Simulation summary

CoSi$_{2}$(100) (CaF2 structure type, Si termination) + 1 adsorbed C atom per surface unit of the calculation (lateral cell area of 113 Å²) was studied in LAK + Boltzmann transport (remark: the same calculation in r2SCAN missed its lab check on pure metals; the bare face reconstructs in this cell; includes a change of the whole surface's reconstruction), where its diffusivity of surface scattering, 1 - p (0 if perfectly specular) equals 0.563, its resistivity increase due to surface scattering times film thickness, per surface, for thick films equals 9.17 μΩ cm nm, its diffuse surface scattering cross section per defect equals -8.8 Å² and its increase in ρt over the clean surface, normalized to 1 defect per nm² equals -1.43 μΩ cm nm.
the fragmentation of surface-bound Al(CH$_{3}$CH(CH$_{2}$)CH$_{3}$)3I into Al(CH$_{3}$CH(CH$_{2}$)CH$_{3}$)2I and CH$_{3}$CH(CH$_{2}$)CH$_{3}$ adsorbates on the aluminum-terminated (110) face of Al$_{3}$Ta was studied in RPBE//rev-vdW-DF2 (remark: this method puts whole depositions too far uphill), where its reaction energy relative to isolated adsorbed species, without coadsorbate interactions equals -0.25 eV.